Calculated properties

Within WC, FeNi2 in P-6m2, no. 187 is found to have a DOS within ~0.4 eV of E_F of 1.167 states/eV per atom, a spin polarization P close to the Fermi level of -48.87 % and a highest spin moment of any atom of 2.478 μ_B. ordered Mo0.5W0.5STe in P3m1, no. 156 (1/1 SL) was studied in PET-MAD-S 1.6+D3(BJ) (machine-learned potential), where its volume equals 21 Å³ per atom. Within HSEsol, an ultrathin sheet of ZrSSe (bilayer, one layer rotated by 180°, S directly above S) is found to have a calculated E_gap of 1.2 eV. ordered Zr0.5Ti0.5N in P4/mmm, no. 123 (1/1 SL) was studied in LAK, where its DOS within ~0.4 eV of E_F equals 0.437 states/eV per atom. Within SevenNet-0 (machine-learned potential), Ta2NbN3 in P-6 is found to have a formation enthalpy of -1.0 eV atom⁻¹. NbCr2RuCN in Pm, no. 6 (2/2 SL) was studied in r²SCAN, where its calculated E_gap equals 0.0 eV. Within PBE, TaWSiGe in Pmm2, no. 25 (2/2 SL) is found to have a volume of 16 Å³ per atom. An ultrathin sheet of GaSe was studied in rev-vdW-DF2, where its formation enthalpy equals -0.5 eV atom⁻¹.